First-principles data

Compound, Space group, Theory, Remark, Result, measured
intermetallic Pt9In2Bi, "P4/mmm, no. 123", the RPA on formation and cohesion (on r²SCAN's orbitals), from fcc In, E_f (RPA) -0.332 eV per atom, -
K2HfF6, Fm-3m, the RPA on formation and cohesion (on r²SCAN's orbitals), -, E_f (RPA) -3.53 eV per atom, -
intermetallic LaFeCo, "Imma, no. 74", the RPA on formation and cohesion (on r²SCAN's orbitals), from ferromagnetic hcp Co, E_f (RPA) 0.091 eV per atom, -
hafnium silicide (HfSi2), "P6_422, no. 181", the RPA on formation and cohesion (on r²SCAN's orbitals), -, E_f (RPA) -0.40 eV per atom; RPA cohesive energy 5.49 eV per atom, -
yttrium sulfide (Y2S3), "R-3c, no. 167", the RPA on formation and cohesion (on r²SCAN's orbitals), -, E_f (RPA) -2.40 eV per atom; RPA cohesive energy 5.75 eV per atom, "Y2S3 (P21/m): formation enthalpy -1180 kJ/mol, or -2.446 eV/atom (298 K), cohesive energy 5.91 eV per atom (heats of formation)"
cobalt silicide (Co5Si3), "P6_3/mcm, no. 193", the RPA on formation and cohesion (on r²SCAN's orbitals), from ferromagnetic hcp Co, E_f (RPA) -0.235 eV per atom, -
AlCuSSe, "I2_12_12_1, no. 24", the RPA on formation and cohesion (on r²SCAN's orbitals), -, E_f (RPA) -0.94 eV per atom; RPA cohesive energy 3.83 eV per atom, -
intermetallic TiTaRu2, "Fm-3m, no. 225", the RPA on formation and cohesion (on r²SCAN's orbitals), from hcp Ti, E_f (RPA) -0.543 eV per atom, -
strontium gallium oxide (SrGa2O4), "C2, no. 5", the RPA on formation and cohesion (on r²SCAN's orbitals), -, E_f (RPA) -2.49 eV per atom; RPA cohesive energy 4.89 eV per atom, -
rhombohedral SbI3, R-3, the RPA on formation and cohesion (on r²SCAN's orbitals), -, E_f (RPA) -0.33 eV per atom; RPA cohesive energy 1.90 eV per atom, "formation enthalpy -100 kJ/mol (298 K), cohesive energy 1.73 eV per atom (heats of formation)"
intermetallic Fe3CoGa, "R-3m, no. 166", the RPA on formation and cohesion (on r²SCAN's orbitals), from ferromagnetic hcp Co, E_f (RPA) -0.112 eV per atom, -
calcium vanadium oxide (Ca3V2O8), "C2/m, no. 12", the RPA on formation and cohesion (on r²SCAN's orbitals), -, E_f (RPA) -2.96 eV per atom, "Ca3V2O8 (R3c): formation enthalpy -3777.9 kJ/mol, or -3.012 eV/atom (298 K)"
potassium copper telluride (KCuTe), "P6_3/mmc, no. 194", the RPA on formation and cohesion (on r²SCAN's orbitals), -, E_f (RPA) -0.75 eV per atom, -
alpha-B2O3, "P3_121, no. 152", the RPA on formation and cohesion (on r²SCAN's orbitals), -, E_f (RPA) -2.58 eV per atom; RPA cohesive energy 6.29 eV per atom, "formation enthalpy -1272.8 kJ/mol (hexagonal, 298 K), cohesive energy 6.4718 eV per atom (hexagonal, 0 K)"
Br2ClY, "C2/m, no. 12", the RPA on formation and cohesion (on r²SCAN's orbitals), -, E_f (RPA) -2.30 eV per atom; RPA cohesive energy 4.24 eV per atom, -
Cu2BeGeS4, I-42m, the RPA on formation and cohesion (on r²SCAN's orbitals), -, E_f (RPA) -0.64 eV per atom; RPA cohesive energy 3.70 eV per atom, -